Calculations on Rh(CH₂CHCH₂)(CO) + NH₃ → RhH(CH₂CHCH₂)(NH₂)(CO) (gas phase, oxidative addition) with ωB97X-D3(BJ) yield a ΔS‡(298 K, 1 bar) relative to separated reactants on the singlet surface of -157.9 J/(mol K) and a zero-point energy correction to the activation enthalpy from separated reactants (singlet pathway) of -1.8 kJ/mol.
With DFT (r2SCAN), we obtain for wurtzite Al₀.₈₃Sc₀.₁₇N doped with 12.5% La on the cation sites (stress-free, one quasi-random Al34Sc8La6N48 cell, single domain) (remark: not checked against measurements) an elastic stiffness C11 of 251 GPa, an elastic stiffness C12 of 132 GPa, an elastic stiffness C13 of 112 GPa, an elastic stiffness C33 of 236 GPa and an elastic stiffness C44 of 78 GPa.
With TASK on r²SCAN geometries, we obtain for InAs (F-43m) with Mg on 3.12% of the In sites (5.6×10²⁰ cm⁻³) (periodic array of neutral dopants, at the undoped r2SCAN+rVV10 lattice, no spin-orbit coupling) (remark: not checked against measurements) a ratio of doped to pristine band group velocity at the Fermi level, with supercell folding corrected for of 0.97, a Bloch spectral weight of the unfolded band at the Fermi level EF of 99 %, a fraction of the band's weight on magnesium at the Fermi surface of 0.3 % and a projected weight of the undoped band on the atom to be replaced, at the Fermi surface of 0.8 %.
Calculations on the 12 O atoms (those within 4 Å of the defect) at an O vacancy holding one H (charge -1; as H on metal; the missing O was bonded to 1 In, 1 Ga and 1 Zn; nearest metals Ga at 1.7 Å, In at 2.1 Å, Zn at 2.5 Å, Ga at 2.9 Å and Ga at 3.1 Å) in non-crystalline In–Ga–Zn oxide with [In]:[Ga]:[Zn] = 1:2:1 with DFT (r2SCAN) (remark: not checked against measurements; a learned potential made the glass; it may ionize in a larger cell; metals trap two of the electrons, and in HSE06 such forms are almost never as stable as charge +1; without the cell's charged background, about 0.2 eV higher per unit of positive charge) yield an average O 1s XPS binding-energy shift (initial-state approximation, referenced to the same atoms without the defect) of 0.08 eV.
Calculations on the bcc Mo(110) / L12 Al3Li(111) junction (listed from the bottom up, matched at 12:3 surface cells, strained by up to 2.5%, close-packed rows parallel) with r²SCAN + Landauer transport (remark: this method missed its lab check on sharp joins of pure metals; an idealized interface) yield a specific resistance (resistance × area) of 1.40 fΩ m², an average reflection probability R for electrons incident from the lower Mo side of 63.6 %, a mean R for electrons entering the interface from the upper Al₃Li of 53.9 % and a Landauer conductance divided by cross-sectional area of 0.4189 ×10¹⁵ S/m².
Calculations on a C atom (in C2H6N; bonded to 3 H and N; one of 2 alike) of the adsorbed product of the step SiMe3(NMe2) → SiMe3* + NMe2* on bare AlN(10-10) (coverage 1.08 per nm²) with PBEsol ΔSCF on r²SCAN+rVV10 geometries (remark: its lab check passed, but had no case like this; the product may have lower forms) yield a C 1s binding energy (referenced to the vacuum level of the adsorbate-free surface, calibrated to one measured line) of 289.96 eV.
With B3LYP-D4/C-PCM with no outer waters, we obtain for the uncharged aqueous species [Sb(C₂H₃O₂)(OH)₂(H₂O)] (seesaw, singlet, ligand bound by 1 carboxyl O; ligand, in any protonation state: acetate) a highest harmonic vibrational frequency of 3827 cm-1.
With RPBE, we obtain for V_{W}-mediated Sn_{W} diffusion in bcc W (path: the lowest for long-range travel) an Em of 2.16 eV.
Calculations on the reaction O-SiH2(NEt2)* + H → O-SiH(NEt2)* + H2 (hydrogen abstraction by a radical; following O-H* + SiH2(NEt2)2 → O-SiH2(NEt2)* + HNEt2; the grafted Si is bonded to one O of the surface) on hydroxylated α-cristobalite SiO₂(101) with 4.9 single silanols per nm² (1.63 nm² cell) with ωB97M-V//r²SCAN+rVV10 (remark: not checked against measurements; no saddle was found) yield a maximum uphill energy along the full pathway through desorption, from any state to any later one of 0.06 eV.
With PBEsol (partly with r²SCAN force constants) + T-matrix and Boltzmann transport, we obtain for Feᵢ in beta-Si₃N₄ (P6₃/m) (charge +1, 3 unpaired electrons, no free-carrier scattering, 1e20 defects/cm³, averaged over directions) (remark: the same calculation in r2SCAN missed its lab check on dopants that give free carriers; the defect's scattering is probably a little low; leaves out scattering by the defect's spin or reorientation; this method makes the pure crystal's conductivity far too high; a defect's relative effect may be much too large) a lattice thermal conductivity reduction at 300 K of 30 %.
Calculations on an In atom (with a share of the trapped electrons; neighbours O at 2.12, 2.16, 2.17, 2.20 and 2.47 Å; nearest metal Ga at 2.77 Å; 3.69 Å from the defect) at an O vacancy holding one H (charge -1; as H on metal; the missing O was bonded to 3 In and 1 Ga; nearest metals In at 2.1 Å, Ga at 2.2 Å, In at 2.5 Å, In at 2.7 Å and In at 3.7 Å) in amorphous ternary oxide containing indium and gallium in a mole ratio of 3 to 1 with HSE06 on r²SCAN geometries (remark: such values missed their lab check, which had only other elements; a learned potential made the glass; it may ionize in a larger cell; metals trap two of the electrons, and in HSE06 such forms are almost never as stable as charge +1) yield a ¹¹⁵In NQCC (C_Q) of 189 MHz and an electric field gradient asymmetry parameter of 0.64.
Calculations on N_{O}–Al_{Hf} in monoclinic HfO₂ (P2₁/c) (charge +2, on the O site with 3 Hf at 2.04 to 2.14 Å, atom: Al with 4 O at 1.82 to 1.90 Å and 1 N at 1.89 Å, part of the defect) with HSE06 ΔSCF on r²SCAN geometries (remark: such values missed their lab check, which had only other elements) yield an Al 2p binding energy minus that of aluminum substituting for hafnium in charge state -1 of 0.05 eV.